DFT results

[DFT (r2SCAN)] GaScY2C2O2 (space group P2/m): volume = 14.7 Å³/atom
[BEEF-vdW] IrV3Ti2 (space group R-3m): volume = 15.1 Å³/atom
[PET-MAD-S 1.6 (machine-learned potential)] ScLaSe2 (space group R-3m): volume = 24.3 Å³/atom
[PET-OMat-S (machine-learned potential)] Co3PtAl4 (space group R3): volume = 12.9 Å³/atom
[DFT-LDA] Cu2PdCo4Ni (space group P4/mmm): volume = 10.9 Å³/atom
[PET-OMAD-S (machine-learned potential)] RhAuCuZn (space group F-43m): volume = 13.6 Å³/atom
[rev-vdW-DF2] Mo2HfO8 (space group P-3m1): volume = 16.1 Å³/atom
[PET-OMat-S (machine-learned potential)] Sn4GaZn3Ba2 (space group P-4m2): volume = 26.8 Å³/atom
[DFT (r2SCAN)] Ga6AuRu5 (space group Immm): volume = 13.8 Å³/atom
[DFT (PBEsol)] SnGa2Al3La3O14 (space group P321): volume = 12.8 Å³/atom
[DFT (PBEsol)] Cd8Te3Se4S (space group Cm): volume = 29.9 Å³/atom
[DFT (PBEsol)] Al2Zn2Au5 (space group C2/m): volume = 16.4 Å³/atom
[SG4] Ti3Se (space group Pm-3n): volume = 15.2 Å³/atom
[EAM (force field)] Ti4MoNi (space group P4/mmm): volume = 16.1 Å³/atom
[DFT (r2SCAN)] In4Rh5Nb (space group P4/mmm): volume = 16.3 Å³/atom
[r²SCAN+D3(BJ)] InMgCa2O (space group P4/mmm): volume = 20.4 Å³/atom